Task: estimate the r²SCAN result for oxygen in an interstitial position (O_i) in hexagonal ZrB2 (P6/mmm, #191) (additional low-lying site, O in 1-fold B coordination, offset by 1.29 Å from the nearest unrelaxed B position).
Answer: Bader charge of O -1.55 e and Bader volume of O 8.0 Å³

Q: What does r²SCAN give for Ge on Zr's site next to Ti on Zr's site in monoclinic ZrO2 (P21/c) (charge 0)?
A: The Bader charge of O (one atom 3.1 Å from the defect's centre) is -1.32 e, the Bader charge of O (one atom 3.4 Å from the defect's centre) is -1.29 e, the Bader charge of O (mean over 2 atoms 3.8 Å from the defect's centre, the lower in value of 2 sorts there) is -1.32 e, the Bader charge of O (one atom 3.8 Å from the defect's centre, the higher in value of 2 sorts there) is -1.21 e, the Bader charge of Zr (one atom 4.0 Å from the defect's centre) is 2.66 e and the Bader charge of O (one atom 4.1 Å from the defect's centre) is -1.33 e.

Task: estimate the r²SCAN result for Ca on Y's site next to Zr on Y's site in cubic Y2O3 (Ia-3) (charge 0, on the Y site with 6 O at 2.28 Å and the Y site with 6 O at 2.25 to 2.33 Å, atom: O with 1 Zr at 2.06 Å, 2 Y at 2.28 to 2.37 Å and 1 Ca at 2.46 Å, 2.1 Å from the defect).
Answer: Bader charge of O (ground state) -1.42 e and change in the Bader charge of O (from the perfect crystal) 0.05 e

Q: What does r2SCAN on r2SCAN+rVV10 geometries give for a surface O atom (bonded to H and 2 Ga; level with the adsorbate-free surface's top heavy atom) beside the adsorbed product of the step H2O → OH* + H* (H2O dissociates at a bond to H) on bare (010) β-Ga2O3 (surface concentration Γ = 0.73 nm⁻²) (remark: the surface is metastable, as it has a lower form; the product may have lower forms)?
A: The Bader charge of O (ground state) is -1.28 e and the Bader charge of O (with the core hole, counting its charge) is -0.81 e.

Q: What does r2SCAN on r2SCAN+rVV10 geometries give for a surface O atom (bonded to 3 Hf; 4.7 Å below the adsorbate-free surface's top heavy atom; one of 2 alike) beside intact adsorbed MgCp2 on fluorinated m-HfO2(-111) at a coverage of 18.3 F atoms nm⁻² (surface concentration Γ = 0.76 nm⁻²) (remark: the surface is metastable, as it has a lower form; partly dissociated, with a bond stretched by over 18%; a bond of the surface opens)?
A: The Bader charge of O (ground state) is -1.27 e, the Bader charge of O (with the core hole, counting its charge) is -0.77 e and the range of the initial-state O 1s shifts over the like atoms (highest less lowest) is 0.06 eV.

Task: estimate the r²SCAN result for platinum replacing magnesium (Pt_Mg) in rocksalt MgO (charge +2, atom: O with 1 Pt at 2.05 Å and 5 Mg at 2.14 to 2.23 Å, 2.0 Å from the defect).
Answer: Bader charge of O (ground state) -1.38 e and change in the Bader charge of O (from the perfect crystal) 0.29 e

Task: estimate the r²SCAN result for N on O's site next to Ta on Hf's site in HfZrO4 (Pc) (polar orthorhombic phase, Hf and Zr in alternate (001) planes, charge -2, on the O site with 2 Hf at 2.13 to 2.25 Å and 2 Zr at 2.13 to 2.26 Å).
Answer: Bader charge of O (mean over 2 atoms 2.2 Å from the defect's centre) -1.33 e, Bader charge of Hf (one atom 2.6 Å from the defect's centre) 2.59 e, Bader charge of Zr (one atom 2.6 Å from the defect's centre) 2.63 e, Bader charge of O (mean over 3 atoms 2.7 Å from the defect's centre) -1.31 e, Bader charge of Zr (one atom 2.8 Å from the defect's centre) 2.63 e and Bader charge of O (one atom 3.0 Å from the defect's centre) -1.31 e

Q: What does r2SCAN on r2SCAN+rVV10 geometries give for an O atom (in C4H12NO3Si; bonded to H and O; accepting an H bond from O, donating an H bond to O) of the adsorbed product of the step O-SiH2(NHtBu)* + O3 → O-SiH(NHtBu)(OOOH)* (earlier: SiH2(NHtBu)2 binds at O-H and loses NHtBu as tBuNH2) on α-cristobalite SiO2(101) with 4.9 Q³ silanols/nm² (surface concentration Γ = 0.61 nm⁻²) (remark: the product may have lower forms; less sure, as electrons probably drifted into a level that the hole pulls down)?
A: The Bader charge of O (with the core hole, counting its charge) is -0.40 e and the adsorbate's gain of Bader electrons with the core hole (which overstates the charge transfer) is 0.13.